Simulation summary

Task: estimate the PBEsol on HSE06 geometries result for the $\mathrm{Ca_{Zr}}$–$\mathrm{V_{O}}$ center in m-ZrO$_2$ (charge +1, spin 1/2, on the O site with 3 Zr at a mean 2.09 Å, about C1 symmetry, nucleus: Zr with 7 O at 2.05 to 2.25 Å, 2.25 Å from the atom with the most spin) (remark: this charge is never the stable one; the isotropic part is numerically unsure by about 3 MHz; the isotropic part lacks core polarization).
Answer: ⁹¹Zr isotropic hyperfine coupling constant 8.12 MHz